Simulation summary

crystal	system	method	remark	reverse barrier referenced to the products adsorbed separately [eV]	transition-state destabilisation relative to the clean surface, both energies referenced to the gas (positive = less stable) [eV]
the reaction MoO2F* → MoO2* + F* on Mo(110) precovered with 16.9 Si per nm²	1.12 nm² cell	r2SCAN+rVV10//rev-vdW-DF2	the same calculation in rev-vdW-DF2 missed its lab check on clean surfaces' barriers; the barrier may be too high, as the path starts above the reactants' lowest state	1.48	2.51